First-principles data

According to GW (G0W0 from r²SCAN), Y5InN6 (space group P2/m) (+1.6% biaxial strain in the (010) plane) has a calculated band-gap energy of 1.27 eV.